Bi$_{5}$SbSe$_{9}$, 2D sheet by PBE+D3(BJ) (remark: doubtful: it includes the strain energy of another functional's geometry) => energy of mixing from Sb2Se3 and Bi2Se3 as such sheets -0.300 meV/atom